First-principles data

Q: What does DFT-r2SCAN give for Ba2Mg3In5 (P-4m2, No. 115)?
A: The lightness (L*) is 82, the CIELAB a* is -2, the CIELAB b* (+ yellow, − blue) is -1 and the C*ab is 2.

Q: What does DFT-r2SCAN give for YPd14Sn (P4/mmm, No. 123)?
A: The lightness (L*) is 81, the CIELAB a* is 2, the CIELAB b* (+ yellow, − blue) is 3 and the C*ab is 4.

Q: What does DFT-r2SCAN give for Sr3Ge2Si2 (Immm, No. 71)?
A: The lightness (L*) is 60, the CIELAB a* is 2, the CIELAB b* (+ yellow, − blue) is -13 and the C*ab is 14.

Task: estimate the DFT-r2SCAN result for Mg6PdCu (I4/mmm).
Answer: lightness (L*) 91, CIELAB a* 0.00, CIELAB b* (+ yellow, − blue) -2 and C*ab 2

Task: estimate the DFT-r2SCAN result for alpha′-Ag3In.
Answer: lightness (L*) 94, CIELAB a* -3, CIELAB b* (+ yellow, − blue) 11 and C*ab 11

Task: estimate the DFT-r2SCAN result for AuHf4S8 (F-43m, No. 216).
Answer: lightness (L*) 64, CIELAB a* -6, CIELAB b* (+ yellow, − blue) -8 and C*ab 10

Q: What does DFT-r2SCAN give for Sc2C (P63/mmc)?
A: The lightness (L*) is 70, the CIELAB a* is -3, the CIELAB b* (+ yellow, − blue) is 1 and the C*ab is 3.

Task: estimate the DFT-r2SCAN result for Zr2NiRh (Amm2).
Answer: lightness (L*) 78, CIELAB a* 1, CIELAB b* (+ yellow, − blue) 4 and C*ab 4

Q: What does DFT-r2SCAN give for YMgZnIn (F-43m, No. 216)?
A: The lightness (L*) is 82, the CIELAB a* is -2, the CIELAB b* (+ yellow, − blue) is -3 and the C*ab is 4.

Q: What does DFT-r2SCAN give for CoNi2 (Immm, No. 71)?
A: The lightness (L*) is 84, the CIELAB a* is 2, the CIELAB b* (+ yellow, − blue) is -2 and the C*ab is 2.

Task: estimate the DFT-r2SCAN result for LiPd (P-6m2, No. 187).
Answer: lightness (L*) 81, CIELAB a* -1, CIELAB b* (+ yellow, − blue) 4 and C*ab 4

Q: What does DFT-r2SCAN give for Ti3Al2 (R-3m, No. 166)?
A: The lightness (L*) is 78, the CIELAB a* is 1, the CIELAB b* (+ yellow, − blue) is 0.00 and the C*ab is 1.